{"formula": "two-step rhodium thermal ALD on a Rh(100) substrate with a Rh(hfacac)(CO)2–H2 pulse sequence", "case": "doses: 10 Pa for 2 s then 100 Pa for 10 s, with 5 s purges, hfac: hexafluoroacetylacetonate", "xc": "a mean-field microkinetic model on rev-vdW-DF2 (worse than guessing on published processes)", "remark": "this model missed its lab check; the model has no sink for the precursor's carbon, so any that stays limits growth; no growth of Rh; that may be false, as this functional puts deposition too far uphill", "net Rh atom uptake per ALD cycle at 100 °C [atoms/nm²]": 0.014}
{"formula": "wurtzite GaN with Li on 8.33% of the cation sites and Zr on 16.7% of the cation sites", "case": "stress-free, one quasi-random Ga36Zr8Li4N48 cell", "xc": "r2SCAN meta-GGA", "remark": "not checked against measurements", "kt^2 [%]": 8.4}
{"formula": "a single Na adatom on Si(111), with one H on each top Si atom", "xc": "rev-vdW-DF2", "remark": "the same calculation in r2SCAN+rVV10 missed its lab check on barriers", "Ea for hopping along the fast-diffusion direction [eV]": 0.151}
{"formula": "gaseous GeH3(hmds)", "case": "name: (bis(trimethylsilyl)amino)germane", "xc": "binary-encounter-Bethe (BEB) theory on Hartree-Fock orbitals with an ωB97M-V threshold", "remark": "not checked against measurements", "total electron ionization cross section at 70 eV [Å²]": 29.4, "total electron ionization cross section at 100 eV [Å²]": 28.3, "total electron ionization cross section at 200 eV [Å²]": 22.0, "total electron ionization cross section at 500 eV [Å²]": 12.7, "total electron ionization cross section at 1000 eV [Å²]": 7.60}
{"formula": "an In vacancy with added 2 H near the interface of amorphous Al2O3 on bixbyite In2O3(001)", "case": "3.7 Å into the bixbyite In2O3 from interface 1", "xc": "HSE06 hybrid DFT", "remark": "one site in one model; this method missed its lab check", "one third of the trace of the 17O hyperfine tensor A, atom with the most spin, charge state +2 [MHz]": -50.0}
{"formula": "ordered In0.75Al0.25As", "sg": "P-43m, no. 215", "case": "point defect Rh_Al, chemically ordered alloy", "xc": "HSE06 hybrid DFT", "full width at half maximum of the emission band at 300 K for electron capture at charge +1 [eV]": 0.21}
{"formula": "alpha-alumina", "case": "v_O–C_O, spin magnetic moments of 1 and 0 μB in charge states -1 and -2, respectively, metastable in charge state -1", "xc": "DD-r2SCAN", "remark": "such values missed their lab check", "reorganisation energy λ for q = -1, starting at the q = -2 equilibrium geometry [eV]": 1.40, "Huang–Rhys S of the final charge state -1 after a vertical transition at the geometry of charge state -2": 22, "1D effective phonon energy ħΩ, charge -1, -1/-2 CCD [meV]": 54, "reorganisation energy λ for q = -2, starting at the q = -1 equilibrium geometry [eV]": 1.48, "Huang–Rhys S of the final charge state -2 after a vertical transition at the geometry of charge state -1": 22, "1D effective phonon energy ħΩ, charge -2, -1/-2 CCD [meV]": 58}
{"formula": "ordered Hf0.5Zr0.5O2", "sg": "Pc, no. 7", "case": "La_Zr–Ga_Hf, polar orthorhombic phase, Hf and Zr in alternate (001) planes, charge -1, spin 1/2, about C1 symmetry, nucleus: Hf with 7 O at 2.02 to 2.31 Å, 2.12 Å from the atom with the most spin", "xc": "HSE06 hybrid DFT", "remark": "this charge is never the stable one; the isotropic part lacks core polarization", "isotropic hyperfine coupling constant of ¹⁷⁷Hf [MHz]": -5.24, "dipolar ¹⁷⁷Hf hyperfine coupling constant T (A∥ = a_iso + 2T) [MHz]": 1.37}
{"formula": "amorphous InGaZnO4 with 6.9 OH per nm²", "case": "band of the bend of OH bonded to two Zn (the higher in wavenumber of 2 such; one mode per cell) at the reacting site after the step O-H* + MoO2Cl2 → O-MoO2Cl* + HCl, 1.2 nm² cell", "xc": "DFT (PBEsol)", "remark": "not checked against measurements; one small patch, and a learned potential made the glass; the product may have lower forms; rough, from few k-points", "IIR per cell (in-plane, x + y) [km/mol]": 770}
{"formula": "H-terminated Ge(100)-(2×1) (one H per dimer atom)", "case": "surface Ge atom (bonded to 3 Ge, and to N of the adsorbate; 0.1 Å above the adsorbate-free surface's top heavy atom) beside the adsorbed product of the step Ge-H* + SiH3(NiPr2) → Ge-NiPr2* + SiH4, surface coverage 0.78 nm⁻²", "xc": "r2SCAN on r2SCAN+rVV10 geometries", "remark": "the product may have lower forms", "ground-state QTAIM charge of Ge [e]": 0.61, "Ge Bader charge (core-hole state, incl. hole charge) [e]": 0.37}
{"formula": "a-In2O3", "case": "In atom (bonded to 6 O at 2.06 to 2.31 Å), defect-free quenched configuration #5", "xc": "r2SCAN meta-GGA", "remark": "such values missed their lab check, which had only other elements; a learned potential made the glass", "¹¹⁵In quadrupolar coupling constant C_Q [MHz]": 141, "quadrupolar asymmetry parameter ηQ": 0.07}
{"formula": "free-standing (101) slab of tetragonal (P42/nmc) ZrO2 with 6 cation layers", "case": "indexed on a 3.6 × 3.6 × 5.2 Å cell, 1×2 cell, bare, 1 Si for Zr per 91 Å² cell, dopants in the middle layers", "xc": "r2SCAN+rVV10", "remark": "not checked against measurements", "average bond-vector change from doping in the 1-from-surface cation layer, both-face mean [Å]": 0.08, "average bond-vector change from doping in the 2-from-surface cation layer, both-face mean [Å]": 0.10, "average bond-vector change from doping in the 3-from-surface cation layer, both-face mean [Å]": 0.14}
{"formula": "adsorbed Ti atom on free-standing monolayer 2H-MoS2 under 2% biaxial compressive strain", "xc": "HSE06 hybrid DFT", "remark": "the same atoms are lower as another defect; such sites, shapes and spins missed their lab check", "height of titanium above the surface atomic plane of the 2D layer (charge state +1) [Å]": 1.55, "Bader charge of the Ti atom in charge state +1 [e]": 1.22, "spin magnetic moment per supercell, charge state 0 [Bohr magnetons]": 4, "d_min(Ti–S) in charge state 0 [Å]": 2.34, "height of titanium above the surface atomic plane of the 2D layer (charge state 0) [Å]": 1.49, "Bader charge of the Ti atom in charge state 0 [e]": 1.18}
{"formula": "amorphous In-Ga-Zn-O (In:Ga:Zn = 2:1:1)", "case": "H on metal at an O vacancy holding two H (charge +2)", "xc": "r2SCAN meta-GGA", "remark": "such values missed their lab check, which had only other elements; a learned potential made the glass; some sites include a lasting rearrangement of the glass", "mean magnitude of the ²H quadrupolar coupling constant C_Q over 8 sites [MHz]": 0.049, "minimum magnitude of the ²H quadrupolar coupling constant C_Q over 8 sites [MHz]": 0.027, "maximum magnitude of the ²H quadrupolar coupling constant C_Q over 8 sites [MHz]": 0.084, "SD (1σ) of abs(C_Q) for ²H over 8 sites [MHz]": 0.024}
{"formula": "Mg_3 cluster on the clean m-HfO2(-111) surface", "case": "lowest in energy among the flat-lying isomers", "xc": "r2SCAN+rVV10", "closest Mg···Mg contact within the cluster [Å]": 2.82, "min. distance to a surface oxygen atom [Å]": 1.95, "sum of the Bader charges of the cluster atoms [e]": 1.89, "net Hirshfeld spin moment of the cluster [Bohr magnetons]": 0.0, "cluster–support adhesion energy, E_adh (gas-phase cluster fixed in the adsorbed geometry as reference, positive for binding) [eV]": 3.62}
{"formula": "β-gallium oxide", "case": "Li_i–N_O, charge +1, spin 1/2, on the O site with 3 Ga at a mean 1.87 Å, about C1 symmetry, nucleus: Ga with 5 O at 1.94 to 2.13 Å and 1 N at 1.95 Å, 1.95 Å from the atom with the most spin", "xc": "PBEsol on HSE06 geometries", "remark": "the isotropic part lacks core polarization", "isotropic hf interaction constant a of ⁶⁹Ga [MHz]": -109, "⁶⁹Ga anisotropic hyperfine parameter b (A∥ = a + 2b) [MHz]": 1.80}
{"formula": "bilayer of α-In2Se3-type In2Te3 (fourfold side down) in AbBcA AbBcA stacking", "case": "atomic planes listed from the bottom, A/B/C for anions and a/b/c for cations", "xc": "rev-vdW-DF2", "remark": "not checked against measurements; rough, as the gap is nearly or fully closed; a layer's own planes slip at some shifts, so it may keep its form only by symmetry; sensitive to the choice of valence shells", "energy relative to AbBcA BcCaB stacking [meV per unit cell]": 138.11, "d_int (distance between the layers' facing atomic planes) [Å]": 4.108}
{"formula": "platinum dialuminide (PtAl2)", "sg": "Fm-3m, no. 225", "case": "vacancy-assisted La migration, substitutional on the Al site, paired with an Al vacancy, chemical potentials limited by the elemental phases or spontaneous vacancy formation, competing compounds neglected", "xc": "RPBE on r2SCAN geometries", "remark": "the same calculation in r2SCAN missed its lab check; may not be converged with the cell's size; diffusion in real samples may be far faster", "activation energy for diffusion including vacancy formation in the platinum-rich limit [eV]": 0.84, "activation energy for diffusion including vacancy formation in the aluminum-rich limit [eV]": 2.16}
{"formula": "amorphous In-Ga oxide (In:Ga = 1:1)", "case": "Ga atom (neighbours O at 1.85, 1.85, 1.93 and 1.96 Å; nearest metal In at 3.05 Å; 1.97 Å from the defect) at an O vacancy with one H 3.2 Å away (charge 0; as H on metal; the missing O was bonded to 1 In and 2 Ga; the metals nearest to the vacant site are In at 1.6 Å, Ga at 2.0 Å, Ga at 2.7 Å, Ga at 3.5 Å and In at 3.7 Å)", "xc": "HSE06 on r2SCAN geometries", "remark": "a learned potential made the glass; this form is never the stable one in HSE06", "Ns↑ − Ns↓ in the atom's PAW sphere [electrons]": 0.007, "spin-up minus spin-down p occupancy of the atom's PAW sphere [electrons]": 0.021, "d contribution to the atomic spin moment inside the PAW sphere [electrons]": 0.012}
{"formula": "initially bare Al(111), then modified (added O: 4.8 per nm²)", "case": "recoil ejection of O from the surface, kick along the outward normal to the O atom, which has 3 O-Al bonds to the surface and lies 0.01 Å below the highest atom, 0.83 nm² cell at 0 K", "xc": "r2SCAN meta-GGA", "mean oxygen-aluminum bond length to the surface before the kick [Å]": 1.82, "q(O) of the kicked atom (Bader partitioning, before recoil) [e]": -1.75, "mean Bader charge ⟨q_Al⟩ of its bonding partners before the recoil [e]": 1.12}
{"formula": "ruthenium dioxide (RuO2)", "sg": "P4_2/mnm, no. 136", "case": "one He atom captured by the O monovacancy, 3 Ru and 1 O around He, counting the energy to form the vacancy, He dissolved from its own gas, removed O placed in a pure O reservoir", "xc": "RPBE on rescaled r2SCAN geometries", "remark": "not checked against measurements; run without spin, though r2SCAN would give the crystal moments; it has a very soft mode at the vacancy, so its vibrations are rough", "dissolution energy with r2SCAN zero-point correction [eV]": 4.25}
{"formula": "near-interface Si2O≡Si• center with added S in HfO2/Si(001)", "case": "0.5 Å below the upper HfO2/Si(001) interface (interface 1), in the Si", "xc": "TASK", "remark": "one site in one model; one charge is only metastable; a lower structure may be missing; the passivant also bonds to other atoms; the same calculation in HSE06 missed its lab check", "ε(0/-1) − E_VBM, Si [eV]": -0.08}
{"formula": "3C-SiC", "sg": "F-43m", "case": "Cr on Si's site, charge +1, 1 unpaired electron", "xc": "r2SCAN meta-GGA", "on-site IFC of Cr (softest axis) [eV/Å²]": 22.4, "middle eigenvalue of the on-site force-constant matrix of Cr [eV/Å²]": 22.4, "largest eigenvalue of the on-site force-constant matrix of Cr [eV/Å²]": 29.9}
{"formula": "(111) face of bare iridium", "case": "ordered monolayer of the carboxylic acid C7HF5O2 (R-COOH → RCOO* + ½ H2, R = pentafluorophenyl), Γ = 3.93 molecules nm⁻², 2/cell", "xc": "r2SCAN+rVV10 on rev-vdW-DF2 geometries", "remark": "this kind of calculation missed its lab check; such changes were mostly too negative", "coating-induced work function change [eV]": -0.46}